Simulation summary

Crystal & System & Method & Remark & Bulk-referenced ionization potential of the positively polarized surface [eV] & Ionisation energy from the bulk band edge (polarisation's negative face) [eV] \\
\hline
freestanding (101)-oriented Hf$_{0.5}$Zr$_{0.5}$O$_{2}$ thin film 7 cation layers thick, cut from the ferroelectric orthorhombic Pca2_1 phase & polar axis along c, alternating Hf and Zr planes, clean surfaces & one-shot HSE06 on r²SCAN+rVV10 orbitals and geometries & this method missed its lab check; the k-mesh can miss a band edge & 6.42 & 8.33 \\